Relaxed structures from a DFT study of a free-standing 0.33 nm thick (101) film of Pt2Si (I4/mmm); 3 atomic layers, both faces Pt-terminated and cut 0.82 Å above the next Si layer

They can include metastable forms, forms that only their symmetry keeps from distorting, and reference structures, such as a clean host or a free molecule. Many lattices were held, and may come from another functional.

A film (2 Pt and 1 Si atoms), relaxed in PBEsol:
3
Lattice="3.9467 0 0 1.9733 3.5747 0 0 0 16.6" pbc="T T F"
Pt 3.947 2.394 7.649
Si 0 0 8.3
Pt 1.973 1.18 8.951

A film (2 Pt and 1 Si atoms), relaxed in r2SCAN:
3
Lattice="3.9467 0 0 1.9733 3.5747 0 0 0 16.6" pbc="T T F"
Pt 3.947 2.394 7.632
Si 0 0 8.3
Pt 1.973 1.18 8.968
